Calculated properties

[HSE06 ΔSCF on r2SCAN geometries] baddeleyite-type HfO2, carbon–tin complex (C_{O}–Sn_{Hf}), charge +2, on the O site with 3 Hf at 2.04 to 2.14 Å, atom: Sn with 2 O at 2.02 to 2.13 Å and 1 C at 2.09 Å, part of the defect (remark: such values missed their lab check, which had only other elements): Sn 3d core-level shift with respect to Sn_Hf in the 0 charge state = -0.50 eV